DFT results

r2SCAN meta-GGA predicts that monoclinic Ca₂O₆ReTi in P2₁/c has a shear modulus of 98 GPa and a Young's modulus of 252 GPa.

r²SCAN+rVV10 gives orthorhombic AlSbSeZn in Pca2₁ a shear modulus of 30 GPa and a Young's modulus of 77 GPa.

r2SCAN meta-GGA predicts that orthorhombic AlC₂Pa₂ in Pnma has a shear modulus of 60 GPa and a Young's modulus of 159 GPa.

r2SCAN meta-GGA predicts that orthorhombic CaLa₃NiPd₁₁ in Fmm2 has a shear modulus of 42 GPa and a Young's modulus of 113 GPa.